When a surface O atom (bonded to 2 Hf; accepting an H bond from N; 0.8 Å below the adsorbate-free surface's top heavy atom) beside reacted Sn(NMe2)4 (turned into C8H25N4Sn (with H from the slab, on Hf and O)) on monoclinic HfO2(001) hydroxylated to 7.6 bridged OH groups/nm² (θ = 0.95 nm⁻²) is calculated with r²SCAN+rVV10 (remark: other products may be lower), the shortest O–Hf bond length is 1.99 Å, the longest O–Hf bond length is 2.03 Å and the H···A hydrogen-bond length (accepted from N) is 1.60 Å.